Computed values

C (Fd-3m), Mg on C's site next to S on C's site, charge +1, spin 1/2, about C3v symmetry, nucleus: C with 4 C at 1.54 to 1.57 Å, 2.55 Å from the atom with the most spin, mean of 3 alike by PBEsol on HSE06 geometries → carbon-13 contact hyperfine coupling 10.1 MHz, ¹³C anisotropic hyperfine parameter b (A∥ = a + 2b) 0.60 MHz, spin density integrated over the atom's Voronoi cell 0.006 electrons
4H-SiC (P63mc), S on C's site next to a vacancy of C, 4H polytype, charge +1, spin 1/2, on the hexagonal site of C and the quasi-cubic site of C, about Cs symmetry, nucleus: C with 4 Si at 1.87 to 1.90 Å, 1.88 Å from the atom with the most spin, mean of 2 alike by r2SCAN on HSE06 geometries (remark: in a test radical the isotropic part was over 25% off the all-electron value) → carbon-13 contact hyperfine coupling 31.3 MHz, ¹³C anisotropic hyperfine parameter b (A∥ = a + 2b) 7.67 MHz
ordered Hf<sub>0.5</sub>Zr<sub>0.5</sub>O<sub>2</sub> (Pc), Al substitutional on Hf complexed with a C substitutional on O (Al<sub>Hf</sub>–C<sub>O</sub>), polar orthorhombic phase, Hf and Zr in alternate (001) planes, charge 0, spin 1/2, on the O site with 2 Hf and 1 Zr at a mean 2.11 Å, about C1 symmetry, nucleus: C with 1 O at 1.47 Å, 1 Al at 1.93 Å and 1 Zr at 2.31 Å, part of the defect and with the most spin by r2SCAN on HSE06 geometries (remark: in a test radical the isotropic part was over 25% off the all-electron value) → carbon-13 contact hyperfine coupling 152 MHz, ¹³C anisotropic hyperfine parameter b (A∥ = a + 2b) 69.5 MHz
α-alumina, C substitutional on O complexed with a C substitutional on O (C<sub>O</sub>–C<sub>O</sub>), charge -1, spin 1/2, about C1 symmetry, nucleus: C with 1 C at 1.59 Å and 4 Al at 1.92 to 2.13 Å, part of the defect, 1.59 Å from the atom with the most spin by DFT-HSE06 → carbon-13 contact hyperfine coupling 2.59 MHz, ¹³C anisotropic hyperfine parameter b (A∥ = a + 2b) 19.3 MHz, spin density integrated over the atom's Voronoi cell 0.176 electrons, site-projected net spin of s character (PAW sphere) 0.003 electrons, local p-channel spin population (PAW-sphere projection) 0.094 electrons